Calculated properties

| crystal | case | method | backward pull on the N atom 5.9 fs into the trajectory [eV/Å] | backward pull on the N atom 12.77 fs into the trajectory [eV/Å] | backward pull on the N atom 20.36 fs into the trajectory [eV/Å] | backward pull on the N atom 33.13 fs into the trajectory [eV/Å] | backward pull on the N atom 48.68 fs into the trajectory [eV/Å] | backward pull on the N atom 65.52 fs into the trajectory [eV/Å] |
|---|---|---|---|---|---|---|---|---|
| N/Cu(110) at a coverage of 11.2 atoms/nm² | recoil ejection of N from the surface, PKA: outermost N with 4 N–Cu bonds to the surface, E<sub>PKA</sub> = 6.331 eV, direction: outward normal, cell: 0.72 nm², temperature: 0 K, one trajectory | r2SCAN molecular dynamics | 3.29 | 3.93 | 2.92 | 0.66 | 0.33 | 0.19 |